[r2SCAN] diamond-cubic Ge (Fd-3m, no. 227), F–O defect pair (F_i–O_i), at the measured lattice, charge +1, Cs symmetry, atom: the defect's O, with 2 Ge as neighbours: Ge-O-Ge angle = 115 deg